Simulation summary

DFT-HSE06 run on alpha-Al₂O₃ (R3̄c), interstitial Pt atom, charge -1, spin 1/2, about C1 symmetry, nucleus: Pt with 3 O at 2.15 to 2.24 Å and 4 Al at 2.29 to 2.31 Å, part of the defect and with the most spin (remark: transition-metal guests' couplings missed their lab check; this charge is never the stable one) finished: principal component of A(¹⁹⁵Pt) with the smallest absolute value = 18620 MHz, platinum-195 hyperfine interaction principal value of second-largest magnitude = 18642 MHz, largest-magnitude principal value of the ¹⁹⁵Pt hyperfine tensor = 18902 MHz, core-polarization contribution to the isotropic ¹⁹⁵Pt hyperfine coupling = 74.7 MHz
DFT-HSE06 run on 4H-SiC, Pt replacing Si, 4H polytype, charge -1, spin 3/2, on the hexagonal site of Si, about C3v symmetry, nucleus: Pt with 4 C at 2.07 to 2.09 Å, part of the defect and with the most spin (remark: transition-metal guests' couplings missed their lab check; much of the isotropic part may be the PAW potential's error; the orbital term is left out, and may be large) finished: principal component of A(¹⁹⁵Pt) with the smallest absolute value = -506 MHz, platinum-195 hyperfine interaction principal value of second-largest magnitude = -506 MHz, largest-magnitude principal value of the ¹⁹⁵Pt hyperfine tensor = -527 MHz, core-polarization contribution to the isotropic ¹⁹⁵Pt hyperfine coupling = -461 MHz